Computed values

A 2D form of VCrCl6 was studied in DFT-PBEsol, where its mean distance to the nearest neighbour equals 2.329 Å, its height between the outermost atoms equals 2.665 Å, its lattice constant a equals 5.983 Å, its mean distance from Cr to its 6 nearest neighbours equals 2.326 Å and its mean distance from V to its 6 nearest neighbours equals 2.350 Å.
Within PBE+D3(BJ), a 2D form of hexagonal NbSe2 (P6_3/mmc) (3 layers) is found to have a mean distance to the nearest neighbour of 2.594 Å, a height between the outermost atoms of 16.03 Å and a mean spacing of the layers of 6.329 Å.
trigonal In3NPAs (11-20) (P3m1) (7.9 Å film) was studied in DFT (r2SCAN), where its mean distance to the nearest neighbour equals 2.342 Å, its distance between the film's outermost nuclei equals 7.071 Å and its shortest distance between two atoms equals 2.080 Å.
A 2D form of monoclinic SbNbSe4 (P2/m) (2 layers) was studied in PBE+D3(BJ), where its mean distance to the nearest neighbour equals 2.599 Å, its height between the outermost atoms equals 9.092 Å and its mean spacing of the layers equals 5.871 Å.
Within DFT-PBE, monoclinic ordered GeS0.5Te0.5 (010) (Cm) (8.1 Å film) is found to have a mean distance to the nearest neighbour of 2.526 Å, a distance between the film's outermost nuclei of 6.376 Å and a shortest distance between two atoms of 2.386 Å.
orthorhombic Ni2Ge (100) (5.2 Å film) was studied in DFT-PBE, where its mean distance to the nearest neighbour equals 2.376 Å, its distance between the film's outermost nuclei equals 3.909 Å and its shortest distance between two atoms equals 2.339 Å.
Within DFT-PBE, rhombohedral AlInO3 (11-20) (R3c) (7.8 Å film) is found to have a mean distance to the nearest neighbour of 1.914 Å, a distance between the film's outermost nuclei of 7.104 Å and a shortest distance between two atoms of 1.811 Å.
tetragonal In2AgSn (110) (P4/mmm) (7.0 Å film) was studied in DFT-PBE, where its mean distance to the nearest neighbour equals 3.070 Å, its distance between the film's outermost nuclei equals 5.091 Å and its shortest distance between two atoms equals 2.913 Å.
rhombohedral FePd (11-20) (R-3m) (8.2 Å film) was studied in DFT-PBE, where its mean distance to the nearest neighbour equals 2.560 Å, its distance between the film's outermost nuclei equals 6.827 Å and its shortest distance between two atoms equals 2.434 Å.
Within PBE+D3(BJ), a 2D form of monoclinic Bi3SbTe6 (Pm) (2 layers) is found to have a mean distance to the nearest neighbour of 3.061 Å, a height between the outermost atoms of 17.67 Å and a mean spacing of the layers of 10.14 Å.
tetragonal BaCo2As2 (101) (I4/mmm) (3.7 Å film) was studied in DFT-PBEsol, where its mean distance to the nearest neighbour equals 2.456 Å, its distance between the film's outermost nuclei equals 2.672 Å and its shortest distance between two atoms equals 2.249 Å.
hexagonal ZrSiC2 (11-20) (P6_3mc) (8.4 Å film) was studied in DFT-PBEsol, where its mean distance to the nearest neighbour equals 1.908 Å, its distance between the film's outermost nuclei equals 7.037 Å and its shortest distance between two atoms equals 1.782 Å.